DFT results

Within r2SCAN+rVV10//rev-vdW-DF2, the reaction AlI* + H* → Al* + HI* on Cu(111) (remark: this method puts whole depositions too far uphill) is found to have a reaction energy for separately adsorbed reactants and products of 2.09 eV.
Within rev-vdW-DF2//r2SCAN+rVV10, the reaction O-H* + MoO2Cl2 → O-MoO2Cl* + HCl (first ligand exchange) on hydroxylated cubic bixbyite In2O3(111) with 3.4 bridging OH groups per nm² (periodic surface cell, 1.78 nm²) (remark: not checked against measurements) is found to have an overall reaction energy, from separated reactants to separated products of -0.84 eV, a reaction energy for the lowest-energy site found, between separated reactants and separated products of -0.96 eV, an energy of reaction from isolated reactants to adsorbed products, before any product desorbs of -1.11 eV and a desorption energy E_des (gaseous product) of 0.27 eV.
the reaction Ir(CH2CHCHCH2)(Cp)* + H* → Ir(CH2CHCHCH2)* + CpH* on Ir(111) was studied in optB88-vdW//rev-vdW-DF2 (remark: this method puts whole depositions too far uphill), where its reaction energy for separately adsorbed reactants and products equals -2.57 eV.
The reaction Si-O + H2O → Si-OH + H-O of one molecule with one Si-O bond in glassy Si4O5N2 (mean of representative bonds, n = 3) was studied in rev-vdW-DF2 on r2SCAN+rVV10 geometries (remark: the same calculation in r2SCAN+rVV10 missed its lab check on reaction energies; a learned potential made the glass; at some sites the attacked bond doesn't fully break), where its ΔE_rxn (vs. free molecule + empty glass, negative = favourable) equals 0.95 eV.